| Crystal | Space group | Case | Functional | Remark | Result |
|---|---|---|---|---|---|
| ordered Sn0.25Si0.75 | #164 | - | HSE06 | - | calculated widest gap near the Fermi level 0.490 eV; calculated gap between filled and empty levels 0.490 eV |
| β-Si3N4 | #176 | neutral N self-interstitial, 28-atom cell, Si-rich | PBE | - | defect formation energy 7.08 eV |
| MgSiP2 (10-10) | #166 | 7.1 Å film | PBE | - | mean distance to the nearest neighbour 2.385 Å; distance between the film's outermost nuclei 6.815 Å; shortest distance between two atoms 2.231 Å |
| ScInN2 | R-3m | (11-20) surface, 8.2 Å film | PBEsol | doubtful: it includes the strain energy of another functional's geometry | surface energy 2.22 J/m² |
| WRuO4 (100) | #65 | 6.8 Å film | PBEsol | - | mean distance to the nearest neighbour 1.894 Å; distance between the film's outermost nuclei 6.680 Å; shortest distance between two atoms 1.792 Å |
| ordered Na0.5Li0.5Ga4 | #12 | neutral Ga vacancy (site 4 of 4), 30-atom cell | r²SCAN+D4 | - | density of states within about 0.4 eV of the Fermi level 0.254 states/eV per atom |
| monoclinic AlNbO4 (100) | #12 | 11.7 Å film | PBE | - | electron affinity 4.32 eV |
| ilmenite CdSnO3 | - | neutral Sn vacancy, 30-atom cell | PBE | - | net spin moment of the cell 4.001 μB; largest spin moment on one atom 0.652 μB |